Computed values

1. La$_{2}$SeF$_{4}$ (space group P4$_{2}$/mnm): DFT (r2SCAN) m$_{h}$* (ab plane) 8.1 m0, m*$_{h}$,∥c 0.73 m0